the reaction cymene* + O* → cyclo[C(CH(CH3)2)CHCHC(CH2)CHCH]* + OH* on Ru(0001), cymene: p-cymene
functional: RPBE//rev-vdW-DF2
energy barrier measured from the isolated adsorbed reactants: 1.26 eV

elementary step CH3CH2OH* + Cl* → CH3CH2O* + HCl* on Mo(110)
functional: r2SCAN+rVV10//rev-vdW-DF2
remark: the same calculation in rev-vdW-DF2 missed its lab check
energy barrier measured from the isolated adsorbed reactants: 1.36 eV

the reaction CHCHCHC(CH)CHC* + O* → CCHCHC(CH)CHC* + OH* on Rh(111)
functional: RPBE//rev-vdW-DF2
energy barrier measured from the isolated adsorbed reactants: 1.50 eV